Calculated properties

[r²SCAN] ZnV2Se4 (space group I41/amd): universal elastic anisotropy index = 0.19
[HSE06 with spin–orbit coupling] CaSb4Te7 (space group P-3m1): σcc/τ at zero doping and T = 300 K = 0.0033 ×10¹⁸ per Ω m s, σcc/τ at zero doping and T = 600 K = 0.037 ×10¹⁸ per Ω m s
[r²SCAN] orthorhombic Rh-Cu-Au-Zn compound RhCuAuZn (space group No. 47), recoil-free γ-ray resonance absorption by gold-197: nuclear quadrupole splitting of Au = 2.24 mm/s, principal component of the electric field gradient at the gold site = 20.8 ×10²¹ V/m², η of the EFG at Au = 0.29
[r²SCAN] tetragonal Sr-Mg compound Sr₄Mg (space group No. 87): resistivity–mean free path product along the worst axis = 33.2 ×10⁻¹⁶ Ω m²